Calculated properties

Hf2Cd (I4/mmm) by r2SCAN -> density of states N(E) averaged over approximately E_F ± 0.2 eV 0.600 states/eV per atom, mean carrier speed at the Fermi energy 3.554 10⁵ m/s
tetragonal NbZrGe2O8 (I-4m2) by MACE-MPA-0 (machine-learned potential) -> V/N 11.9 Å3/atom
monoclinic YScAlN3 (C2/m) by PET-OMAD-S (machine-learned potential) -> ΔH_f -1.61 eV per atom
TiNb3Rh6Al2 (P-3m1) by PBEsol -> density of states N(E) averaged over approximately E_F ± 0.4 eV 0.799 states/eV per atom
orthorhombic ordered Ga0.2Al0.8Sb (Imm2), (010) biaxial strain, ε = -0.75% by PBEsol -> strain energy 1.149 meV atom⁻¹, mean biaxial stress (tension positive) -0.823 GPa
orthorhombic ordered Hf0.5Ti0.5Si2 (Amm2) by r2SCAN (remark: doubtful: it includes the strain energy of another functional's geometry) -> ΔH_f -0.54 eV per atom
tetragonal Pb2TiSnO6 (P4/mmm) by PBE -> V/N 13.2 Å3/atom
orthorhombic LiHS (Pcca) by PBEsol+D3(BJ) (remark: doubtful: it includes the strain energy of another functional's geometry) -> ΔH_f -0.85 eV per atom; vs measured: LiHS (phase not stated): formation enthalpy -254.4 kJ/mol, or -0.8789 eV/atom